Simulation summary

With r²SCAN with HSE06 band edges, we obtain for N vacancy in Al17O21N3 in P1 (site 1a at 0.86 0.09 0.84, in the growth that favours it most) (remark: further charges may be stable) a midgap formation energy of 0.88 eV. With r²SCAN with HSE06 band edges, we obtain for the F_{S} defect in Cu2CdSiTe2S2 in Fmm2 (under the most favorable growth conditions for the defect) a midgap formation energy of 1.20 eV. With r²SCAN with HSE06 band edges, we obtain for Pb on Bi's site in CaBi2O4 in C2/c (site 8f at 0.08 0.26 0.99, in the growth that favours it most) a midgap formation energy of 0.25 eV. With r²SCAN with HSE06 band edges, we obtain for Er on In's site in luzonite-type InGa3P4 in P-43m (in the growth that favours it most) a midgap formation energy of 2.16 eV. Calculations on the Fr_{i} defect in FrSc(SeO4)2 in P-3 (atomic chemical potentials pinned by the products of host decomposition) with r²SCAN with HSE06 band edges yield a midgap formation energy of 1.69 eV. Calculations on the V_{S} defect in Cu2AlBS4 in I-4 (under the most favorable growth conditions for the defect) with r²SCAN with HSE06 band edges yield a midgap formation energy of 2.61 eV. Calculations on the V_{B} defect in Sr6ScAl(BO3)6 in R-3 (under the most favorable growth conditions for the defect) with r²SCAN with HSE06 band edges yield a midgap formation energy of 1.95 eV. Calculations on the C_{N} defect in La3BO3N2 in Pnma (4c site at fractional coordinates (0.24, 0.25, 0.3), growth optimized for forming this defect) with r²SCAN with HSE06 band edges yield a midgap formation energy of 1.67 eV.